PET-OMAD-S (machine-learned potential) run on Hg6Se5Te (space group #146) finished: enthalpy of formation = -0.19 eV per atom
WC run on Sc2InGaN4 (space group #5) (remark: doubtful: it includes the strain energy of another functional's geometry) finished: enthalpy of formation = -0.98 eV per atom
SevenNet-l3i5 (machine-learned potential) run on PdNi5 (space group #187) finished: enthalpy of formation = 0.05 eV per atom
LAK run on Ta2Si (space group #140) (remark: doubtful: it includes the strain energy of another functional's geometry) finished: enthalpy of formation = -0.59 eV per atom [expt.: formation enthalpy -127 kJ/mol, or -0.438 eV/atom (298 K)]
r2SCAN meta-GGA run on TaWTe8 (space group #89) finished: enthalpy of formation = -0.10 eV per atom
DFT (PBE) run on MgCd2Zn3O6 (space group #146) finished: enthalpy of formation = -1.47 eV per atom
SevenNet-0 (machine-learned potential) run on In2GaN3 (space group #44) finished: enthalpy of formation = -0.10 eV per atom
MACE-MPA-0+D3(BJ) (machine-learned potential) run on InTe (space group #12) finished: enthalpy of formation = -0.26 eV per atom [expt.: InTe (I4/mcm): formation enthalpy -17.2 kcal/mol, or -0.373 eV/atom (298 K)]
BLYP+D3 run on K2Au2I3Cl3 (space group #42) finished: enthalpy of formation = -1.06 eV per atom
DFT (PBE) run on LaScF6 (space group #10) finished: enthalpy of formation = -3.89 eV per atom
SevenNet-0 (machine-learned potential) run on Mg3SeTe2 (space group #119) finished: enthalpy of formation = -1.00 eV per atom
DFT-LDA run on ordered Ge0.2Sn0.8C (space group #160) (remark: doubtful: it includes the strain energy of another functional's geometry) finished: enthalpy of formation = 0.94 eV per atom
optB88-vdW run on TaSn2S4Se2 (space group P-3m1) (remark: doubtful: it includes the strain energy of another functional's geometry) finished: enthalpy of formation = -0.65 eV per atom
DFT (PBE) run on HfTa8AlC6 (space group #187) (remark: doubtful: it includes the strain energy of another functional's geometry) finished: enthalpy of formation = -0.58 eV per atom
rev-vdW-DF2 run on InB3N4 (space group #44) (remark: doubtful: it includes the strain energy of another functional's geometry) finished: enthalpy of formation = -0.10 eV per atom
DFT (PBE) run on In2GaAlP4 (space group P3m1) finished: enthalpy of formation = -0.34 eV per atom
SevenNet-l3i5 (machine-learned potential) run on Ga5AlN6 (space group Cm) finished: enthalpy of formation = -0.66 eV per atom
SevenNet-0+D3(BJ) (machine-learned potential) run on PbAl2ZrO6 (space group #123) finished: enthalpy of formation = -2.62 eV per atom
DFT (PBEsol) run on RbCuO (space group #139), initial structure: I4/m finished: enthalpy of formation = -0.93 eV per atom
r2SCAN meta-GGA run on Ta2Nb3C2N3 (space group #38) finished: enthalpy of formation = -0.95 eV per atom
PET-OMat-S+D3(BJ) (machine-learned potential) run on HfSiC2 (space group #156) finished: enthalpy of formation = -0.12 eV per atom
DFT-LDA run on Sr2BiTaO6 (space group #38) (remark: doubtful: it includes the strain energy of another functional's geometry) finished: enthalpy of formation = -2.65 eV per atom
PET-MAD-S 1.6 (machine-learned potential) run on ordered Hg0.8Zn0.2Se (space group #119) finished: enthalpy of formation = -0.37 eV per atom
r2SCAN meta-GGA run on Cd5S2Se2Te (space group #119) finished: enthalpy of formation = -0.72 eV per atom